Al6Cu6Eu (space group No. 12) by PBE+U → enthalpy of formation -0.28 eV/atom
Ni2NaSbO4 (space group No. 129) by PBE+U → enthalpy of formation -1.40 eV/atom
Ga3In2As5 (space group No. 160) by PET-OMat-S+D3(BJ) (machine-learned potential) → enthalpy of formation -0.21 eV/atom
TiZr2S3Se3 (space group No. 156) by MACE-MPA-0+D3(BJ) (machine-learned potential) → enthalpy of formation -1.41 eV/atom
AlCu2Pt (space group No. 166) by PBE (remark: doubtful: it includes the strain energy of another functional's geometry) → enthalpy of formation -0.15 eV/atom
ZnCdSn2O4 (space group No. 123) by PBEsol → enthalpy of formation -0.92 eV/atom
VLaLiO4 (space group No. 129) by PBE+U → enthalpy of formation -2.94 eV/atom
HfSnS2Se2 (space group Pm) by LAK (remark: doubtful: it includes the strain energy of another functional's geometry) → enthalpy of formation -0.97 eV/atom
Zr2SSe3 (space group P3m1) by rev-vdW-DF2 → enthalpy of formation -1.45 eV/atom
zinc-blende SiGe by SCAN → enthalpy of formation 0.03 eV/atom
Sn4S5Se3 (space group No. 8), Cm-type order, 33% pairs of dissimilar atoms by PBE+D3 (remark: doubtful: it includes the strain energy of another functional's geometry) → enthalpy of formation -0.44 eV/atom
GaIn2B2Sb5 (space group No. 44) by MACE-MPA-0 (machine-learned potential) → enthalpy of formation 0.19 eV/atom